DFT results

At the r²SCAN+U level, MnTl2F5 (P4/mmm, no. 123) shows a formation energy from the elements of -2.40 eV per atom.